DFT results

Q: What does DFT (PBEsol) give for CoAgAl5 (Cm)?
A: The DOS near E$_F$ (about ±0.4 eV) is 0.445 states/eV per atom, the spin polarization near the Fermi level is -12.64 % and the largest local spin magnetic moment μ$_{spin}$ is 0.554 μB.

Task: estimate the DFT (r2SCAN) result for a neutral N vacancy (next to 4 Sc and 2 Zr) in ZrSc3N4 (Pm-3m) (32-atom cell).
Answer: DOS near E$_F$ (about ±0.4 eV) 0.158 states/eV per atom

Q: What does DFT (PBEsol) give for the (100) facet of monoclinic Pt$_2$Pd$_2$Ni$_5$ (C2/m) (5.2 Å slab)?
A: The mean NN distance is 2.422 Å, the film thickness (nucleus to nucleus) is 4.212 Å and the minimum distance between any two atoms is 2.310 Å.

Q: What does MS-B86bl give for Sn-site Be in cubic triniobium tin (on 1 of 8 sublattice sites)?
A: The DOS near E$_F$ (about ±0.4 eV) is 1.127 states/eV per atom.

Task: estimate the mBEEF result for tetragonal TiPtS$_4$ (I4$_1$md).
Answer: DOS near E$_F$ (about ±0.4 eV) 0.409 states/eV per atom

Q: What does vdW-DF3-opt1 give for MgCd2ZnSe4 (P3m1) (remark: doubtful: it includes the strain energy of another functional's geometry)?
A: The formation energy is -0.74 eV atom⁻¹.

Task: estimate the SCAN result for a neutral Al vacancy defect in trigonal Ni$_2$ZnAl$_2$ (P$\bar{3}$m1) (30-atom simulation cell, with respect to the elemental phases) (remark: doubtful: it includes the strain energy of another functional's geometry).
Answer: energy of formation 3.45 eV

Task: estimate the r2SCAN+rVV10 result for Ti-site Mn (site 1 of 3) in tetragonal ordered Hf$_{0.5}$Ti$_{1.5}$CN (P4mm) (on 1 of 12 sublattice sites).
Answer: DOS near E$_F$ (about ±0.4 eV) 0.278 states/eV per atom, spin polarization near the Fermi level 8.39 %, total magnetization of the cell 4.202 μB and largest local spin magnetic moment μ$_{spin}$ 3.955 μB

Task: estimate the hybrid DFT (HSE06) result for Ni7SiAl8 (Cmmm) (middle pair).
Answer: DOS near E$_F$ (about ±0.4 eV) 0.230 states/eV per atom

Q: What does PET-OMat-S (machine-learned potential) give for the (010) facet of monoclinic ZnSnPSb (Cc) (12.7 Å slab)?
A: The γ$_{surf}$ is 0.49 J m-2.

Q: What does OFR2 give for Ca3Ni4Cu4 (I-42m)?
A: The DOS near E$_F$ (about ±0.4 eV) is 0.705 states/eV per atom.

Task: estimate the hybrid DFT (HSE06) result for the (010) facet of monoclinic zinc tungstate (P2$_1$/c) (4.7 Å slab).
Answer: γ$_{surf}$ 0.28 J m-2